- NaMn2As2 (I4/mmm): r²SCAN maximum on-site magnetic moment 3.73 μ_B, spontaneous magnetization 0.00 T, Fermi-level spin polarization magnitude 0.0 %, min(E<sub>non</sub>-FM) − E<sub>FM</sub> -309.3 meV per magnetic atom
- MoCrNa<sub>2</sub>S<sub>4</sub> (R-3m): r²SCAN maximum on-site magnetic moment 2.76 μ_B, spontaneous magnetization 0.00 T, min(E<sub>non</sub>-FM) − E<sub>FM</sub> -75 meV per magnetic atom
- Ga<sub>6</sub>Pt<sub>3</sub>Gd (P-6m2): r²SCAN (remark: the magnetic order is undecided) maximum on-site magnetic moment 7.08 μ_B, spontaneous magnetization 0.47 T, Fermi-level spin polarization magnitude 2 %, min(E<sub>non</sub>-FM) − E<sub>FM</sub> 0.2 meV per magnetic atom
- Ni<sub>3</sub>O<sub>4</sub> (I4/mmm): r2SCAN+U (remark: the magnetic order is undecided) maximum on-site magnetic moment 1.55 μ_B, spontaneous magnetization 0.70 T, Fermi-level spin polarization magnitude 100 %, min(E<sub>non</sub>-FM) − E<sub>FM</sub> 2 meV per magnetic atom